Simulation summary

compound  system  method  remark  result
a-InGaO (In:Ga = 2:1)  Ga atom (neighbours O at 1.81, 1.85, 1.85 and 1.99 Å; nearest metal In at 3.05 Å; 2.32 Å from the defect) at an O vacancy (charge +2; the missing O was bonded to 1 In and 2 Ga; nearest metals Ga at 2.3 Å, Ga at 2.4 Å, In at 2.4 Å, Ga at 3.1 Å and Ga at 3.1 Å)  r2SCAN  such values missed their lab check; a learned potential made the glass; the structure isn't a minimum in HSE06; includes a lasting rearrangement of the glass  NQCC C_Q for Ga-71 30.8 MHz; η (EFG) 0.18
Ga$_2$O$_3$ in the amorphous state  Ga atom (bonded to 6 O at 1.88 to 2.04 Å), quenched sample no. 4, free of defects  r2SCAN with semicore states  such values missed their lab check; a learned potential made the glass  NQCC C_Q for Ga-71 -14.1 MHz
amorphous In-Ga-Zn oxide (In:Ga:Zn = 1:3:2)  Ga atom (bonded to 4 O; 3.55 Å from the defect) at interstitial H (charge -1; as H on metal; nearest metals Zn at 1.9 Å, In at 1.9 Å, Ga at 2.6 Å, In at 2.8 Å and Zn at 2.8 Å)  LAK on r2SCAN geometries  such values missed their lab check; a learned potential made the glass; usually not the lowest form at this charge; includes a lasting rearrangement of the glass  NQCC C_Q for Ga-71 33.4 MHz
amorphous InGaZnO$_4$ cooled from the melt at 270 K/ps  Ga atom (bonded to 4 O; 2.37 Å from the defect) at interstitial H (charge -1; as a hydroxyl; nearest metals Ga at 2.4 Å, In at 2.5 Å, Zn at 2.6 Å, In at 2.7 Å and Zn at 2.7 Å)  r2SCAN  such values missed their lab check; a learned potential made the glass; it may ionize in a larger cell; metals trap two of the electrons, and in HSE06 such forms are almost never as stable as charge +1; includes a lasting rearrangement of the glass  NQCC C_Q for Ga-71 -22.3 MHz; η (EFG) 0.78
amorphous multicomponent oxide with In, Ga and Zn cations in a mole ratio of 3:2:1  Ga atom (bonded to 5 O; 3.95 Å from the defect) at an O vacancy holding one H (charge -1; as H on metal; the missing O was bonded to 2 In and 1 Zn; nearest metals In at 2.0 Å, Zn at 2.3 Å, In at 2.5 Å, Ga at 2.8 Å and Ga at 3.4 Å)  HSE06 on r2SCAN geometries  such values missed their lab check; a learned potential made the glass; it may ionize in a larger cell; metals trap two of the electrons, and in HSE06 such forms are almost never as stable as charge +1  NQCC C_Q for Ga-71 15.1 MHz
amorphous In-Ga oxide (In:Ga = 1:5)  Ga atom (bonded to 4 O at 1.82 to 1.89 Å), defect-free, quenched sample 1  r2SCAN  such values missed their lab check; a learned potential made the glass  NQCC C_Q for Ga-71 -15.1 MHz; η (EFG) 0.89
amorphous multicomponent oxide with In, Ga and Zn cations in a mole ratio of 2:2:1  Ga atom (bonded to 6 O; to 5 O without the defect; 3.99 Å from the defect) at interstitial H (charge -1; as H on metal; nearest metals In at 1.8 Å, Ga at 1.9 Å, Zn at 3.3 Å, In at 3.4 Å and In at 3.4 Å)  HSE06 on r2SCAN geometries  such values missed their lab check; a learned potential made the glass; usually not the lowest form at this charge; includes a lasting rearrangement of the glass  NQCC C_Q for Ga-71 10.3 MHz
amorphous multicomponent oxide with In, Ga and Zn cations in a mole ratio of 3:1:2  Ga atom (bonded to 4 O at 1.83 to 1.89 Å), quenched sample no. 1, free of defects  r2SCAN with semicore states  such values missed their lab check; a learned potential made the glass  NQCC C_Q for Ga-71 -17.0 MHz
a-GaZnO (Ga:Zn = 5:1)  Ga atom (neighbours O at 1.85, 1.88 and 1.93 Å; H at 1.64 Å; nearest metal Ga at 3.06 Å; 1.64 Å from the defect) at an O vacancy holding one H (charge +1; as H on metal; the missing O was bonded to 2 Ga and 1 Zn; nearest metals Ga at 1.9 Å, Ga at 2.0 Å, Ga at 3.2 Å, Ga at 3.3 Å and Zn at 3.5 Å)  HSE06 on r2SCAN geometries  such values missed their lab check; a learned potential made the glass  NQCC C_Q for Ga-71 18.3 MHz; η (EFG) 0.34
a-GaZnO (Ga:Zn = 2:1)  Ga atom (bonded to 5 O; 3.28 Å from the defect) at an O vacancy holding two H (charge 0; as two H on metals; the missing O was bonded to 3 Ga; nearest metals Ga at 1.9 Å, Ga at 2.0 Å, Ga at 2.4 Å, Ga at 3.3 Å and Ga at 3.4 Å)  r2SCAN  such values missed their lab check; a learned potential made the glass  NQCC C_Q for Ga-71 -17.2 MHz; η (EFG) 0.42
amorphous multicomponent oxide with In, Ga and Zn cations in a mole ratio of 1:2:1  Ga atom (bonded to 4 O; 2.39 Å from the defect) at interstitial H (charge +1; as a hydroxyl; nearest metals Zn at 2.4 Å, Ga at 2.4 Å, In at 2.4 Å, Ga at 2.8 Å and In at 2.8 Å)  r2SCAN  such values missed their lab check; a learned potential made the glass  NQCC C_Q for Ga-71 20.5 MHz; η (EFG) 0.12